SiOCH model surface of methylated a-SiO2 (2.8 Si-CH3/nm², 1.4 OH/nm²), benzaldehyde adsorbed, in-plane cell area 1.45 nm² by HSE06-D3(BJ)//r²SCAN+rVV10 (remark: not checked against measurements; a lower, reacted state exists; one patch of a glass that a learned potential made; the slab may have a lower form) -> molecular adsorption energy (negative if bound) -0.92 eV